Calculated properties

| Compound | System | Method | Remark | Result |
|---|---|---|---|---|
| reaction HfBr4(g) + e⁻ → HfBr3(g) + Br⁻(g) | - | PBE0-D3(BJ)//ωB97X-D3(BJ) | not checked against measurements | thermochemical threshold Eth(0 K) 1.25 eV |
| reaction Ir(Cp)* → Ir* + (Cp)* on Ir(211) | - | RPBE//rev-vdW-DF2 | no saddle, and the path may rise further | maximum energy along the proposed reaction path, relative to the adsorbed reactant 0.66 eV |
| gaseous Sn(hmds)⁺ | singlet, cation of: (bis(trimethylsilyl)amido)tin | ωB97X-D3(BJ) | - | ZPE correction 6.247 eV |
| amorphous indium gallium zinc oxide with an atomic ratio of In:Ga:Zn = 1:3:6 | O atom (neighbours Ga at 1.82 Å (which has 4 O), Zn at 2.00 Å (5 O), In at 2.19 Å (5 O); 2.64 Å from the defect) at an O vacancy (charge +1; the missing O was bonded to 1 Ga and 2 Zn; nearest metals Zn at 1.7 Å, Ga at 1.7 Å, Zn at 2.3 Å, Zn at 2.6 Å and Ga at 3.3 Å) | LAK on r²SCAN geometries | not checked against measurements; a learned potential made the glass; this form is never the stable one in HSE06 | ¹⁷O a_iso -32.6 MHz; principal value of A(¹⁷O) with the smallest magnitude -23.2 MHz; ¹⁷O hyperfine coupling Ayy (intermediate-magnitude principal value) -23.2 MHz; largest-magnitude ¹⁷O A-tensor principal component -51.5 MHz |